DFT results

Ti2ZnSi in Pmmm
functional: PBEsol
lattice constant a: 2.741 Å
lattice constant b: 3.844 Å
lattice constant c: 5.461 Å
density: 5.460 g/cm³
mean distance to the nearest neighbour: 2.707 Å
mean distance from Ti to its 12 nearest neighbours: 2.730 Å

matlockite-type BaFBr in P4/nmm, neutral Br_{i} defect, 24-atom supercell, referenced to the pure elements
functional: PBE
remark: doubtful: it includes the strain energy of another functional's geometry
defect formation energy: 3.28 eV

TaMoS4 in Cm
functional: PBE+D3(BJ)
density of states within about 0.2 eV of the Fermi level: 0.447 states/eV per atom

Al2NP in R3m, Ge substituting for Al (4-fold site), 1 in 14
functional: r2SCAN
remark: doubtful: it includes the strain energy of another functional's geometry
substitution energy: 1.99 eV

Cu2InAlO4 in P-3m1, neutral Cu_{In} defect, 32-atom supercell, referenced to the pure elements
functional: PET-OMat-S (machine-learned potential)
defect formation energy: 2.00 eV

BaMn2P2 in I4/mmm
functional: PBEsol
volume: 17.7 Å³ per atom

ZrO2 in Ccce, Y substituting for Zr, under +1.5% of biaxial strain in the (110) plane, 12.5% Y
functional: PBE
lattice constant a: 5.125 Å
lattice constant b: 5.200 Å
lattice constant c: 5.359 Å
mean distance from the doped site to its 4 nearest neighbours: 2.270 Å
change in volume per atom: 1.106 %

MgZnSn2O6 in R3, neutral Sn-on-Zn antisite, 40-atom cell
functional: HSE06@PBE
calculated widest gap near the Fermi level: 2.615 eV
calculated gap between filled and empty levels: 1.254 eV